Simulation summary

Compound, Symmetry, Case, Functional, Remark, Result, lab value
Pd4P, Cmmm, (1 3 1) face, DFT-r2SCAN, -, surface energy σ 1.3 J/m^2, -
Tl2BiCu3Se4, P-1, -, DFT-HSE06, -, theoretical VBM–CBM gap 0.8 eV, -
ordered Hf0.5Ti0.5N, Pmmn, -, DFT-r2SCAN, -, E_f -1.9 eV/atom, -
LiSc2Ru, Fm-3m, -, r2SCAN+rVV10, -, atomic volume 17 Å3/atom, -
rock salt titanium mononitride, -, -, DFT-r2SCAN, -, E_f -1.9 eV/atom, formation enthalpy = -337.6 kJ/mol (298.15 K)
Be2IrB2, I4/mmm, (1 1 2) face, DFT-PBE, -, work function 4.8 eV, -
"HF with O=C(O)CCl, 170 °C, 20000 Pa", -, -, B3LYP-D3(BJ) saddle energies with OrbMol vibrations in Eyring rates, "the pressure is the additive's, beside 1,000 Pa of HF", "additive-assisted fraction of nitride ER 0.99; log10 etch rate (nitride, nm/min) -0.90; log₁₀(selectivity for nitride) 6.31", -
"InP: the InP(110) surface with 2 O and 2 H added, and 3 In removed, structure 20e8e0", -, -, PBEsol, -, total energy change from the initial state -2.84 eV, -
brannerite-type magnesium metavanadate, -, -, DFT-r2SCAN, -, E_f -2.7 eV/atom, formation enthalpy = -526.19 kcal/mol (298 K)
AcSBr, R-3m, -, r2SCAN+rVV10, -, E_f -2.5 eV/atom, -
SnIn2Rh2, P-3m1, (0001) face, DFT-r2SCAN, -, ΔE_C* (functional used in this run) 4.24 eV; CH3 adsorption energy E_ads from the exchange-correlation functional used in this trial 0.86 eV; ΔE_C* − ΔE_CH3* using the same functional as the try 3.38 eV, -
AlNaGe3O8, Cm, -, DFT-r2SCAN, -, atomic volume 10 Å3/atom, -